DFT results

| Formula | System | Method | Remark | Initial-state Ga 1s binding energy relative to the average for gallium in the defect-free film [eV] | Initial-state Ga 1s core-level binding energy shift relative to the same atom in the defect-free structure [eV] |
|---|---|---|---|---|---|
| amorphous InGaZnO4 of low density (5.53 g/cm³) | Ga atom (bonded to 4 O; 3.84 Å from the defect) at interstitial H (charge -1; as H on metal; nearest metals Ga at 1.7 Å, Zn at 1.8 Å, Zn at 2.1 Å, Zn at 3.3 Å and Ga at 3.7 Å) | r2SCAN | not checked against measurements; a learned potential made the glass; usually not the lowest form at this charge; includes a lasting rearrangement of the glass; without the cell's charged background, about 0.2 eV higher per unit of positive charge; with the core hole its sign may differ | -0.38 | -0.07 |